reaction cyclo[C(CHC)CHCHCHCH]* → CHCHCHC(CH)CHC* on Ru(0001) precovered with 2.0 CN per nm², 1.02 nm² cell by harmonic transition-state theory on optB88-vdW//rev-vdW-DF2 (remark: the same calculation in rev-vdW-DF2 missed its lab check on clean surfaces' barriers) => log10 of the forward rate constant in s⁻¹ at 200 °C 2.2, log10 of the forward rate constant in s⁻¹ at 300 °C 4.1, log10 of the forward rate constant in s⁻¹ at 400 °C 5.4, log10(k$_{rev}$/s⁻¹) at 300 °C 8.7
splitting of CH$_{2}$CNCH$_{2}$* into co-products CH$_{2}$CN* and CH$_{2}$* on the (111) face of copper by harmonic transition-state theory on r2SCAN+rVV10//rev-vdW-DF2 (remark: the same calculation in rev-vdW-DF2 missed its lab check on barriers) => log10 of the forward rate constant in s⁻¹ at 200 °C -0.2, log10 of the forward rate constant in s⁻¹ at 300 °C 2.4, log10 of the forward rate constant in s⁻¹ at 400 °C 4.2, log10 of the reverse reaction rate per site in s⁻¹ at unit coverages and 300 °C 3.9
H-loss step CH$_{2}$CCHCC* → CHCCHCC* + H* on the ScSi(010) slab (Sc/Si-terminated, bulk cell edges c < a < b) by harmonic transition-state theory on optB88-vdW//rev-vdW-DF2 (remark: the same calculation in rev-vdW-DF2 missed its lab check on barriers) => log10 of the forward rate constant in s⁻¹ at 200 °C 4.1, log10 of the forward rate constant in s⁻¹ at 300 °C 5.7, log10 of the forward rate constant in s⁻¹ at 400 °C 6.9, log10 of the reverse reaction rate per site in s⁻¹ at unit coverages and 300 °C 5.2
CH$_{3}$C(CH)CH$_{3}$* dissociation to CH$_{3}$C(C)CH$_{3}$* + H* on the (110) face of the γ phase of TiAl, Al-terminated by harmonic transition-state theory on r2SCAN+rVV10//rev-vdW-DF2 (remark: the same calculation in rev-vdW-DF2 missed its lab check on barriers; the slab's lower magnetic state isn't used) => log10 of the forward rate constant in s⁻¹ at 200 °C 10.6, log10 of the forward rate constant in s⁻¹ at 300 °C 11.1, log10 of the forward rate constant in s⁻¹ at 400 °C 11.5, log10 of the reverse reaction rate per site in s⁻¹ at unit coverages and 300 °C 5.3
elementary step Ta(NH$_{3}$)Br$_{2}$* → Ta(HBr)(NH$_{2}$)Br* on the N termination of ε-TaN(10$\bar{1}$1) by harmonic transition-state theory on r2SCAN+rVV10//rev-vdW-DF2 (remark: the same calculation in rev-vdW-DF2 missed its lab check on barriers; a lower path, on which other bonds change too, may exist; the barrier may be too low, as DFT didn't follow the whole path) => log10 of the forward rate constant in s⁻¹ at 200 °C -10.2, log10 of the forward rate constant in s⁻¹ at 300 °C -6.3, log10 of the forward rate constant in s⁻¹ at 400 °C -3.5, log10(k$_{rev}$/s⁻¹) at 300 °C 5.0
F–P bond scission of PF* to F* + P* over the Al/Rh termination of RhAl(110) by harmonic transition-state theory on optB88-vdW//rev-vdW-DF2 (remark: the same calculation in rev-vdW-DF2 missed its lab check on barriers; the path may rise further; only an estimate, as no saddle converged) => log10 of the forward rate constant in s⁻¹ at 200 °C 9.8, log10 of the forward rate constant in s⁻¹ at 300 °C 10.2, log10 of the forward rate constant in s⁻¹ at 400 °C 10.6, log10 of the reverse reaction rate per site in s⁻¹ at unit coverages and 300 °C 8.3
CO$_{2}$* → CO* + O* on Rh(111) precovered with 6.0 × 10¹⁴ CO cm⁻², 1.01 nm² cell by harmonic transition-state theory on optB88-vdW//rev-vdW-DF2 (remark: the same calculation in rev-vdW-DF2 missed its lab check on clean surfaces' barriers) => log10 of the forward rate constant in s⁻¹ at 200 °C 2.4, log10 of the forward rate constant in s⁻¹ at 300 °C 3.9, log10 of the forward rate constant in s⁻¹ at 400 °C 5.0, log10 of the reverse reaction rate per site in s⁻¹ at unit coverages and 300 °C 2.8, decadic logarithm of the reactive sticking coefficient at 300 °C in the absence of blocking by the layer -7.2
the reaction Ir(cyclo[CCH2CH2CHCHCH2CH2CH])(MeCp)* → Ir(MeCp)* + cyclo[CCH2CH2CHCHCH2CH2CH]* on Ir(111) precovered with 5.0 O per nm², 1.61 nm² cell by harmonic transition-state theory on RPBE//rev-vdW-DF2 (remark: only an estimate, as no saddle converged) => log10 of the forward rate constant in s⁻¹ at 200 °C -8.5, log10 of the forward rate constant in s⁻¹ at 300 °C -4.7, log10 of the forward rate constant in s⁻¹ at 400 °C -2.0, log10 of the reverse reaction rate per site in s⁻¹ at unit coverages and 300 °C -14.0
the reaction Al(CH3CH(CH2)CH3)2(EtCp)* → Al(CH3CH(CH2)CH3)2* + (EtCp)* on Al/Co-terminated CoAl(110) by harmonic transition-state theory on RPBE//rev-vdW-DF2 (remark: the program warned about an electronic state) => log10 of the forward rate constant in s⁻¹ at 200 °C 10.9, log10 of the forward rate constant in s⁻¹ at 300 °C 11.4, log10 of the forward rate constant in s⁻¹ at 400 °C 11.7
the reaction AlBr2I* → AlBrI* + Br* on Al-terminated Al3Ti(110) by harmonic transition-state theory on rev-vdW-DF2 (remark: this method missed its lab check on barriers) => log10 of the forward rate constant in s⁻¹ at 200 °C 11.7, log10 of the forward rate constant in s⁻¹ at 300 °C 11.8, log10 of the forward rate constant in s⁻¹ at 400 °C 11.9, log10 of the reverse reaction rate per site in s⁻¹ at unit coverages and 300 °C 11.9, log10 γ at 300 °C, γ = reaction probability per gas-surface collision 0.0
the reaction TiBr2* → TiBr* + Br* on Si-terminated TiSi(210) (axes b < c < a) by harmonic transition-state theory on r2SCAN+rVV10//rev-vdW-DF2 (remark: the same calculation in rev-vdW-DF2 missed its lab check on barriers; the saddle has no imaginary mode on a rigid slab) => log10 of the forward rate constant in s⁻¹ at 200 °C 3.3, log10 of the forward rate constant in s⁻¹ at 300 °C 5.2, log10 of the forward rate constant in s⁻¹ at 400 °C 6.4, log10 of the reverse reaction rate per site in s⁻¹ at unit coverages and 300 °C 13.1
Ir(CH$_{3}$)F$_{5}$(a) → IrF$_{5}$(a) + CH$_{3}$(a), IrAl(110), Al/Ir termination by harmonic transition-state theory on r2SCAN+rVV10//rev-vdW-DF2 (remark: the same calculation in rev-vdW-DF2 missed its lab check on barriers; only an estimate, as no saddle converged) => log10 of the forward rate constant in s⁻¹ at 200 °C -0.1, log10 of the forward rate constant in s⁻¹ at 300 °C 2.1, log10 of the forward rate constant in s⁻¹ at 400 °C 3.8, log10 of the reverse reaction rate per site in s⁻¹ at unit coverages and 300 °C -7.6
Si$_{3}$H$_{8}$* dissociation to SiH$_{3}$SiHSiH$_{3}$* + H* on Si-terminated PtSi(011) (cell axes ordered b < a < c) by harmonic transition-state theory on r2SCAN+rVV10//rev-vdW-DF2 (remark: the same calculation in rev-vdW-DF2 missed its lab check on barriers) => log10 of the forward rate constant in s⁻¹ at 200 °C 12.0, log10 of the forward rate constant in s⁻¹ at 300 °C 12.0, log10 of the forward rate constant in s⁻¹ at 400 °C 12.0, log10 of the reverse reaction rate per site in s⁻¹ at unit coverages and 300 °C -2.9, log10 γ at 300 °C, γ = reaction probability per gas-surface collision -0.5
splitting of MoH(CO)$_{3}$* into co-products MoH(CO)$_{2}$* and CO* on the (110) face of molybdenum by harmonic transition-state theory on r2SCAN+rVV10//rev-vdW-DF2 (remark: the same calculation in rev-vdW-DF2 missed its lab check on barriers) => log10 of the forward rate constant in s⁻¹ at 200 °C 10.7, log10 of the forward rate constant in s⁻¹ at 300 °C 11.0, log10 of the forward rate constant in s⁻¹ at 400 °C 11.2, log10 of the reverse reaction rate per site in s⁻¹ at unit coverages and 300 °C 8.9
CH$_{3}$N(C)CH$_{2}$CN(CH$_{2}$)CH$_{3}$(ads) → CH$_{3}$N(C)CH$_{2}$CN(CH)CH$_{3}$(ads) + H(ads) on the Ni(111) surface by harmonic transition-state theory on RPBE//rev-vdW-DF2 => log10 of the forward rate constant in s⁻¹ at 200 °C 8.1, log10 of the forward rate constant in s⁻¹ at 300 °C 9.1, log10 of the forward rate constant in s⁻¹ at 400 °C 9.8, log10 of the reverse reaction rate per site in s⁻¹ at unit coverages and 300 °C 7.5
dissociation of adsorbed SiIOCH(CH$_{3}$)$_{2}$ into SiOCH(CH$_{3}$)$_{2}$* and I* on Si-terminated C54 TiSi$_{2}$(111) by harmonic transition-state theory on r2SCAN+rVV10//rev-vdW-DF2 (remark: the same calculation in rev-vdW-DF2 missed its lab check on barriers; no saddle, as the path falls straight to the products) => log10 of the forward rate constant in s⁻¹ at 200 °C 7.9, log10 of the forward rate constant in s⁻¹ at 300 °C 8.7, log10 of the forward rate constant in s⁻¹ at 400 °C 9.3, log10 of the reverse reaction rate per site in s⁻¹ at unit coverages and 300 °C 9.1
bond-breaking step that turns adsorbed CH$_{3}$NH into adsorbed CH$_{3}$N plus hydrogen adatom on Al/Ni-terminated NiAl(110) by harmonic transition-state theory on r2SCAN+rVV10//rev-vdW-DF2 (remark: the same calculation in rev-vdW-DF2 missed its lab check on barriers) => log10 of the forward rate constant in s⁻¹ at 200 °C 6.6, log10 of the forward rate constant in s⁻¹ at 300 °C 7.8, log10 of the forward rate constant in s⁻¹ at 400 °C 8.7, log10 of the reverse reaction rate per site in s⁻¹ at unit coverages and 300 °C 3.5
AlH$_{2}$(N(CH$_{3}$)$_{2}$)* decomposition to AlH$_{2}$* and N(CH$_{3}$)$_{2}$* over W(110) by harmonic transition-state theory on optB88-vdW//rev-vdW-DF2 (remark: the same calculation in rev-vdW-DF2 missed its lab check on barriers) => log10 of the forward rate constant in s⁻¹ at 200 °C 8.8, log10 of the forward rate constant in s⁻¹ at 300 °C 9.6, log10 of the forward rate constant in s⁻¹ at 400 °C 10.3, log10 of the reverse reaction rate per site in s⁻¹ at unit coverages and 300 °C 8.2, log10 γ at 300 °C, γ = reaction probability per gas-surface collision 0.0
elementary step *BH → *B + *H on Co(0001) by harmonic transition-state theory on r2SCAN+rVV10//rev-vdW-DF2 (remark: the same calculation in rev-vdW-DF2 missed its lab check on barriers) => log10 of the forward rate constant in s⁻¹ at 200 °C 5.3, log10 of the forward rate constant in s⁻¹ at 300 °C 6.7, log10 of the forward rate constant in s⁻¹ at 400 °C 7.7, log10 of the reverse reaction rate per site in s⁻¹ at unit coverages and 300 °C 9.8
reaction CHC* → CH* + C* on Si-terminated ZrSi2(021) (axes c < a < b) by harmonic transition-state theory on r2SCAN+rVV10//rev-vdW-DF2 (remark: the same calculation in rev-vdW-DF2 missed its lab check on barriers) => log10 of the forward rate constant in s⁻¹ at 200 °C -0.1, log10 of the forward rate constant in s⁻¹ at 300 °C 2.2, log10 of the forward rate constant in s⁻¹ at 400 °C 3.8, log10 of the reverse reaction rate per site in s⁻¹ at unit coverages and 300 °C -5.6
reaction CH$_{3}$CH(CH$_{3}$)NCHCHNC(CH$_{2}$)CH$_{3}$(a) → CH$_{3}$CH(CH$_{3}$)NCHCNC(CH$_{2}$)CH$_{3}$(a) + H(a) on δ-Ni$_{2}$Si(100), Ni termination, b < a < c axis convention by harmonic transition-state theory on optB88-vdW//rev-vdW-DF2 (remark: the same calculation in rev-vdW-DF2 missed its lab check on barriers) => log10 of the forward rate constant in s⁻¹ at 200 °C 7.2, log10 of the forward rate constant in s⁻¹ at 300 °C 8.6, log10 of the forward rate constant in s⁻¹ at 400 °C 9.5, log10 of the reverse reaction rate per site in s⁻¹ at unit coverages and 300 °C 7.5, log10 γ at 300 °C, γ = reaction probability per gas-surface collision 0.0
SiH$_{3}$SiH(a) → SiH$_{3}$(a) + SiH(a), CoSi(100), Co/Si termination by harmonic transition-state theory on rev-vdW-DF2 (remark: this method missed its lab check on barriers) => log10 of the forward rate constant in s⁻¹ at 200 °C 9.0, log10 of the forward rate constant in s⁻¹ at 300 °C 9.7, log10 of the forward rate constant in s⁻¹ at 400 °C 10.1, log10 of the reverse reaction rate per site in s⁻¹ at unit coverages and 300 °C 10.9
the reaction SiF3* → SiF2* + F* on Ru/Si-terminated CsCl-type RuSi(110) by harmonic transition-state theory on r2SCAN+rVV10//rev-vdW-DF2 (remark: the same calculation in rev-vdW-DF2 missed its lab check on barriers) => log10 of the forward rate constant in s⁻¹ at 200 °C 1.5, log10 of the forward rate constant in s⁻¹ at 300 °C 3.5, log10 of the forward rate constant in s⁻¹ at 400 °C 4.9, log10 of the reverse reaction rate per site in s⁻¹ at unit coverages and 300 °C 10.1
bond scission of adsorbed SiI$_{3}$OH that gives SiI$_{3}$* and OH* on the Si-terminated (110) surface of Mo$_{3}$Si by harmonic transition-state theory on RPBE//rev-vdW-DF2 (remark: DFT didn't follow the whole path) => log10 of the forward rate constant in s⁻¹ at 200 °C -1.2, log10 of the forward rate constant in s⁻¹ at 300 °C 1.3, log10 of the forward rate constant in s⁻¹ at 400 °C 3.0, log10 of the reverse reaction rate per site in s⁻¹ at unit coverages and 300 °C -1.6, log10 γ at 300 °C, γ = reaction probability per gas-surface collision -10.8